A Ga atom (with a share of the trapped electrons; neighbours O at 1.93, 2.02 and 2.05 Å; nearest metal Zn at 2.47 Å; 1.67 Å from the defect) at an O vacancy holding one H (charge -1; as H on metal; the missing O was bonded to 2 Ga and 1 Zn; nearest metals Zn at 1.5 Å, Ga at 1.7 Å, Ga at 2.1 Å, In at 3.3 Å and In at 3.8 Å) in low-density amorphous InGaZnO4 (5.24 g/cm³) was studied in r2SCAN meta-GGA (remark: such values missed their lab check; a learned potential made the glass; metals trap two of the electrons, and in HSE06 such forms are almost never as stable as charge +1), where its quadrupole coupling C_Q of ⁷¹Ga equals -33.6 MHz and its field-gradient asymmetry η equals 0.25.